| Crystal | Space group | System | Functional | Remark | on-site spring constant k$_{min}$ of hydrogen in the most compliant direction [eV/Å²] | on-site force constant of H along the intermediate principal axis [eV/Å²] | on-site IFC of H (stiffest axis) [eV/Å²] |
|---|---|---|---|---|---|---|---|
| BN | F$\bar{4}$3m | hydrogen interstitial (H$_\text{i}$), q = +1 | r²SCAN | rough, as an atom is too loosely held to be harmonic | 1.9 | 6.5 | 44.2 |
| β-Si$_3$N$_4$ | P6$_3$/m | substitutional hydrogen impurity at the nitrogen site (H$_\text{N}$), +2 charged defect at the 2c N site on the threefold rotation axis | GGA-PBEsol | its small supercell probably lowers the symmetry; rough, as a distortion around the defect is nearly unstable | 2.5 | 4.0 | 4.8 |